DFT results

compound	system	method	remark	lattice const. (fixed to the 1L value) [Å]	magnitude of the vacuum-level difference across a freestanding WSSe layer on this lattice [V]	change in the electrostatic potential rise from the vacuum below to the vacuum above [mV]	out-of-plane 2D switchable polarisation (magnitude of ΔPz/2) [pC/m]	sliding activation barrier Ea [meV per unit cell]	lateral sliding barrier divided by the in-plane cell area [meV Å⁻²]
a bilayer of WSSe (S-W-Se from the bottom) on WSSe (Se-W-S from the bottom) sliding from AbA BcB to AbA CaC stacking	under a vertical pressure of 4 GPa, sites lettered from the bottom, anions in capitals	r2SCAN+rVV10	not checked against measurements	3.237	0.716	238.6	1.056	37.09	4.088